Calculated properties

We ran PBE+D2 on a neutral vacancy on the zinc sublattice (site 2 of 2) in 4H-ZnS (+1.6% biaxial strain in the (0001) plane, 32-atom supercell) (remark: doubtful: the moment doesn't fit the electron count, so bands are partly filled on this k-mesh) and found that its net spin magnetization integrated over the cell is 0.590 μ_B and its maximum site-projected spin moment is 0.093 μ_B.
We ran PBEsol on bromine on the sulfur site (3-fold site) in Mo4AlS8 (#119) (1/16 substitution) (remark: doubtful: the smearing may have much effect on the result) and found that its net spin magnetization integrated over the cell is 0.006 μ_B and its maximum site-projected spin moment is 0.001 μ_B.
We ran HSEsol on Si substituting for B in a sheet of BAs (1 in 16) and found that its net spin magnetization integrated over the cell is 1 μ_B and its maximum site-projected spin moment is 0.169 μ_B.
When Ti substituting for Sc in Sc2O2S (P63/mmc) (25% Ti) is calculated with PBE, the net spin magnetization integrated over the cell is 0.955 μ_B and the maximum site-projected spin moment is 0.699 μ_B.
When a neutral vacancy on the barium sublattice (site 2 of 2) in Ba2SrTi3O9 (#99) (supercell of 30 atoms) is calculated with PBEsol (remark: doubtful: the moment doesn't fit the electron count, so bands are partly filled on this k-mesh), the net spin magnetization integrated over the cell is 1.687 μ_B and the maximum site-projected spin moment is 0.139 μ_B.
When sulfur on the bromine site in antiperovskite Na3OBr (x_S = 25%) is calculated with PBE, the net spin magnetization integrated over the cell is 0.999 μ_B and the maximum site-projected spin moment is 0.190 μ_B.
We ran r²SCAN+rVV10 on gallium on the germanium site (next to 1 S and 2 Se) in SnGe3SSe3 (#6) (1/12 substitution) and found that its net spin magnetization integrated over the cell is 1 μ_B and its maximum site-projected spin moment is 0.185 μ_B.
We ran PBE on a neutral vacancy on the gallium sublattice (site 3 of 3) in InGaN2 (#156) (supercell of 36 atoms) and found that its net spin magnetization integrated over the cell is 2.996 μ_B and its maximum site-projected spin moment is 0.465 μ_B.
We ran PBEsol on Y6Sc6In3Si2N13 (#1) (dopants on mutually distant sites) (remark: doubtful) and found that its net spin magnetization integrated over the cell is 0.319 μ_B and its maximum site-projected spin moment is 0.075 μ_B.
When nitrogen on the oxygen site in Sr2MgReO6 (#225) (1/24 substitution) is calculated with r2SCAN, the net spin magnetization integrated over the cell is 3 μ_B and the maximum site-projected spin moment is 0.421 μ_B.
When Pb substituting for Ga in a sheet of GaSe (under +2% of biaxial strain in its plane, 1 in 18) is calculated with r2SCAN (remark: doubtful), the net spin magnetization integrated over the cell is 1 μ_B.
When hafnium on the vanadium site (5-fold site) in NaV3O8 (#11) (x_Hf = 16.7%) is calculated with r²SCAN+rVV10, the net spin magnetization integrated over the cell is 1 μ_B and the maximum site-projected spin moment is 0.573 μ_B.
When I substituting for Se (site 1 of 3) in W2Se3Te (P-3m1) (1 in 18) is calculated with PBEsol (remark: doubtful: the moment doesn't fit the electron count, so bands are partly filled on this k-mesh), the net spin magnetization integrated over the cell is 0.546 μ_B and the maximum site-projected spin moment is 0.108 μ_B.
We ran PBE on a neutral cadmium-on-indium antisite defect in CdInAlO4 (#74) (supercell of 28 atoms) and found that its net spin magnetization integrated over the cell is 0.998 μ_B and its maximum site-projected spin moment is 0.140 μ_B.
We ran HSE06 on a neutral Mo-on-Te antisite (next to 3 Mo) in WMoSe2Te2 (P3m1) (24-atom cell) and found that its net spin magnetization integrated over the cell is 2 μ_B and its maximum site-projected spin moment is 1.879 μ_B.
We ran vdW-DF-cx on a neutral K vacancy in KYOS (Pmm2) (32-atom cell) and found that its net spin magnetization integrated over the cell is 1 μ_B and its maximum site-projected spin moment is 0.409 μ_B.
When a neutral copper-on-aluminum antisite defect in 2H-CuAlO2 (supercell of 32 atoms) is calculated with PBEsol (remark: doubtful: the moment doesn't fit the electron count, so bands are partly filled on this k-mesh), the net spin magnetization integrated over the cell is 0.560 μ_B and the maximum site-projected spin moment is 0.296 μ_B.
We ran PBEsol on lead on the gallium site in a sheet of InGaS2 (1/9 substitution) (remark: doubtful) and found that its net spin magnetization integrated over the cell is 0.500 μ_B and its maximum site-projected spin moment is 0.049 μ_B.
We ran PBE on fluorine on the oxygen site (4-fold site) in Ca4Al6O13 (#217) (1/26 substitution) (remark: doubtful) and found that its net spin magnetization integrated over the cell is 0.406 μ_B and its maximum site-projected spin moment is 0.006 μ_B.
When As substituting for O (3-fold site) in M'-YTaO4 (P2/c) (1 in 16) is calculated with PBE, the net spin magnetization integrated over the cell is 1 μ_B and the maximum site-projected spin moment is 0.588 μ_B.
We ran PBE+D3(BJ) on a neutral vacancy on the gallium sublattice (site 2 of 4) in Ga4TeSeS2 (#156) (supercell of 32 atoms) (remark: doubtful: the moment doesn't fit the electron count, so bands are partly filled on this k-mesh) and found that its net spin magnetization integrated over the cell is 0.555 μ_B and its maximum site-projected spin moment is 0.033 μ_B.
We ran HSE06 on a neutral vacancy on the phosphorus sublattice (4-fold site) in KCd4P3 (#166) (-3% biaxial strain in the (0001) plane, 32-atom supercell) (remark: doubtful) and found that its net spin magnetization integrated over the cell is 0.500 μ_B and its maximum site-projected spin moment is 0.028 μ_B.
We ran PBEsol on zinc on the aluminum site in Ba2AlTaO6 (#225) (1/4 substitution) (remark: doubtful) and found that its net spin magnetization integrated over the cell is 0.994 μ_B.
We ran PBEsol on a neutral vacancy on the lanthanum sublattice (site 2 of 2) in LiLa4AuO8 (#65) (supercell of 28 atoms) and found that its net spin magnetization integrated over the cell is 2.998 μ_B and its maximum site-projected spin moment is 0.369 μ_B.
When a neutral vacancy on the titanium sublattice (site 2 of 2) in BaSrTi2O6 (#160) (supercell of 30 atoms) is calculated with r2SCAN, the net spin magnetization integrated over the cell is 4 μ_B and the maximum site-projected spin moment is 0.863 μ_B.
When tin on the antimony site in InAlSb2 (#122) (1/16 substitution) is calculated with PBE (remark: doubtful), the net spin magnetization integrated over the cell is 0.000 μ_B and the maximum site-projected spin moment is 0.000 μ_B.
We ran PBE+D3(BJ) on a neutral Zn vacancy (site 2 of 3) in MgZn3O4 (Pm) (32-atom cell) (remark: doubtful: the moment doesn't fit the electron count, so bands are partly filled on this k-mesh) and found that its net spin magnetization integrated over the cell is 1.89 μ_B and its maximum site-projected spin moment is 0.221 μ_B.
We ran PBEsol on antimony on the tellurium site in Cd3SSeTe (#156) (biaxially strained by -1.5% in the ordered crystal's own (0001) plane, 1 out of 4) (remark: doubtful: the moment doesn't fit the electron count, so bands are partly filled on this k-mesh) and found that its net spin magnetization integrated over the cell is 0.666 μ_B and its maximum site-projected spin moment is 0.141 μ_B.
We ran PBEsol on a neutral vacancy on the nitrogen sublattice (next to 2 Al and 2 B) in AlBN2 (#26) (supercell of 64 atoms) and found that its net spin magnetization integrated over the cell is 1 μ_B and its maximum site-projected spin moment is 0.057 μ_B.
When gallium on the lead site in Pb2HfTiO6 (#99) (1/6 substitution) is calculated with r2SCAN, the net spin magnetization integrated over the cell is 1 μ_B and the maximum site-projected spin moment is 0.151 μ_B.
We ran LAK on a neutral vacancy on the nitrogen sublattice (site 2 of 2) in β-Sn3N4 (supercell of 28 atoms) (remark: doubtful) and found that its net spin magnetization integrated over the cell is 0.481 μ_B and its maximum site-projected spin moment is 0.125 μ_B.
When a neutral vacancy on the hafnium sublattice (6-fold site) in spinel Hf3N4 (supercell of 28 atoms) is calculated with PBE, the net spin magnetization integrated over the cell is 2.043 μ_B and the maximum site-projected spin moment is 0.358 μ_B.